First-principles data

At the DFT-r2SCAN level, Ga-doped polar orthorhombic ZrO2 (Pca2₁) with Ga on 6.25% of cation sites and charge-compensating vacancies on 1.56% of O sites (-3% biaxial strain relative to the polar phase's (001) plane, lowest-energy orientation for this phase, one Zr30Ga2O63 SQS cell) (remark: not checked against measurements) shows a ΔE vs. polar Pca21 film of -53.9 meV per formula unit.

According to r2SCAN+rVV10, Gd-doped polar orthorhombic HfO2 (Pca2₁) with Gd on 6.25% of cation sites and charge-compensating vacancies on 1.56% of O sites (-2% biaxial strain relative to the polar phase's (111) plane, lowest-energy orientation for this phase, one Hf30Gd2O63 SQS cell) (remark: not checked against measurements) has a ΔE vs. polar Pca21 film of -0.5 meV per formula unit.

According to DFT-PBEsol, antipolar orthorhombic (Pbca) Hf0.5Zr0.5O2 with Er on 6.25% of the cation sites and compensating vacancies on 1.56% of the O sites (clamped to the polar phase's (111) plane at +2% biaxial strain, in its own lowest orientation, one quasi-random Hf15Zr15Er2O63 cell) (remark: not checked against measurements) has a ΔE vs. polar Pca21 film of -6.9 meV per formula unit.

At the r2SCAN+rVV10 level, P42/nmc tetragonal ZrO2, Sc on 12.5% of cation sites, compensating O vacancies on 3.12% of O sites (0% biaxial strain relative to the polar phase's (111) plane, lowest-energy orientation for this phase, one Zr28Sc4O62 SQS cell) (remark: this method missed its lab check; the polar phase is strongly distorted) shows a ΔE vs. polar Pca21 film of -10.9 meV per formula unit.

According to r2SCAN+rVV10, P42/nmc tetragonal Hf0.5Zr0.5O2, Y on 12.5% of cation sites, compensating O vacancies on 3.12% of O sites (-2% biaxial strain relative to the polar phase's (111) plane, lowest-energy orientation for this phase, one Hf14Zr14Y4O62 SQS cell) (remark: this method missed its lab check) has a ΔE vs. polar Pca21 film of -24.1 meV per formula unit.

According to DFT (LDA), HfO2:(Y,Ta) in the polar Pca2₁ phase, on 6.25% and 6.25% of cation sites respectively (-2% biaxial strain relative to the polar phase's (001) plane, lowest-energy orientation for this phase, one Hf28Y2Ta2O64 SQS cell) (remark: not checked against measurements) has a ΔE vs. polar Pca21 film of -24.2 meV per formula unit.

At the DFT-r2SCAN level, tin-doped HfO2, monoclinic P21/c polymorph, 6.25% cation-site doping (-2% biaxial strain relative to the polar phase's (111) plane, lowest-energy orientation for this phase, one Hf30Sn2O64 SQS cell) (remark: not checked against measurements; the monoclinic phase is strongly distorted) shows a ΔE vs. polar Pca21 film of -19.1 meV per formula unit.

At the r2SCAN+rVV10 level, monoclinic (P21/c) ZrO2 with In on 6.25% of the cation sites and compensating vacancies on 1.56% of the O sites (clamped to the polar phase's (001) plane at -2% biaxial strain, in its own lowest orientation, one quasi-random Zr30In2O63 cell) (remark: not checked against measurements) shows a ΔE vs. polar Pca21 film of -25.0 meV per formula unit.